PBEsol+D3(BJ)+SOC gives a sheet of CuSe [P4/nmm] (3 layers) a WF of 5.51 eV. r2SCAN+D3(BJ) gives the (0001) surface of Na [P63/mmc] (9.3 Å film) a surface formation energy of 0.28 J/m². In the lab, Na (bcc, Im-3m) shows a mean surface energy of 0.273 J/m² (polycrystal, ultrasonic measurement). GGA-PBE predicts that a (001) film of HfVGe (about 7 Å thick (on the ordered crystal's own axes)) has a DOS near E_F (about ±0.2 eV) of 0.758 states/eV per atom. GGA-PBEsol predicts that W₂MoS₈O [Cmmm, #65] (remark: doubtful: the cell and its end members may not have kept one structure) has a ΔH_mix relative to W₂MoO₉ (Cmmm) and W₂MoS₉ (Cmmm) of 182.7 meV per atom.